Calculated properties

compound & symmetry & case & functional & remark & calculated band gap [eV] & measured \\
\hline
NaCl-type CdS & - & - & HSE & - & 1.23 & CdS (wurtzite, P63mc): band gap = 2.5 eV \\
RhPt2Al3 & - & (110)-oriented film, around 8 Å in thickness & HSE & - & 0.00 & - \\
Li2CdGeS4(010) slab & Pmn21 & slab thickness = 13.6 Å & HSE & - & 3.62 & bulk Li2CdGeS4 (Pmn21): band gap = 3.1 eV \\
BaCuBSe3(100) slab & C2/m & slab thickness = 5.1 Å & HSE12s+SOC & - & 1.93 & - \\
Rb2CuTaSe4 & Fddd & (010) surface, 10.4 Å film & HSE & - & 2.09 & - \\
Mg2WPd9 & P4/mmm & - & AM05 & - & 0.00 & - \\
Rb2MgZn2Se4(010) slab & C2/m & slab thickness = 6.0 Å & HISS & - & 1.81 & - \\
Zn2SiO4-II & - & - & DD-PBE0 & - & 5.80 & Zn2SiO4 (willemite, R-3): band gap = 5.4 eV \\
Mg4Ag3Sn(11-20) slab & R-3m & slab thickness = 4.7 Å & GGA-PBEsol & - & 0.00 & - \\
BaNi3P2 & C2/m & (100) surface, 19.8 Å film & HSE & - & 0.00 & - \\
CsYCdBr6(11-20) slab & P312 & slab thickness = 7.2 Å & r²SCAN & - & 3.93 & - \\
BiVO4 & Pbcn & - & DFT-LDA & doubtful: the k-points may have missed a band edge, or a crossing of bands & 2.60 & - \\
Cs2AgCl & Cmcm & (001) surface, 14.6 Å film & HISS & doubtful: the gap is so narrow that the bands may be crossed or inverted & 0.09 & - \\
Na5InS4(100) slab & P21/m & slab thickness = 13.4 Å & HSE & - & 2.85 & - \\
NbPdSi(10-10) slab & P-62m & slab thickness = 14.8 Å & HSE & - & 0.00 & - \\
MnPt2Cu6(100) slab & C2/m & slab thickness = 5.3 Å & LDA+SOC & not the ground state & 0.00 & - \\
La2ZnIn & P4/mmm & (110) surface, 8.0 Å film & HSE & - & 0.00 & - \\
Hf5CoZn4 & P4/mmm & - & GGA-PBEsol & - & 0.00 & - \\
Ga6Al2P4Sb3As & Cm & - & M11 & - & 4.93 & - \\
ZrTiSn(101) slab & P4/nmm & slab thickness = 10.6 Å & HSE & - & 0.00 & - \\
MnAl2Ge(001) slab & Cmcm & slab thickness = 3.9 Å & HSE12 & - & 0.00 & - \\
Ta8V(110) slab & I4/mmm & slab thickness = 13.8 Å & HSE & - & 0.00 & - \\
Ta2W2C3Si & C2/m & (010) surface, 4.6 Å film & GGA-PBEsol & - & 0.00 & - \\
Ge3S2I2 & C2/m & two-dimensional structure, 2 ML & rVV10 & - & 1.25 & - \\
Ag2Cu3Al8(110) slab & Cmmm & slab thickness = 20.5 Å & HSE & - & 0.00 & - \\
Ta2TiW3Mo10 & Pmmm & - & HSE & - & 0.00 & - \\
SnSi4C2Ge3(100) slab & Imm2 & slab thickness = 3.5 Å & HSE & - & 1.56 & - \\
Cu2TiTe3 & P21/m & two-dimensional structure, 1-layer-thick film & DFT-LDA & - & 0.00 & - \\
NiSnBi(11-20) slab & R-3m & slab thickness = 8.5 Å & HSE12s & - & 0.00 & - \\
Pt5Cu & P4/mmm & - & GGA-PBEsol & - & 0.00 & - \\
Fe6Co2N & I4/mmm & (101) surface, 8.2 Å film & r²SCAN & - & 0.00 & - \\
LuPdAu3 & Cm & - & HISS & - & 0.00 & - \\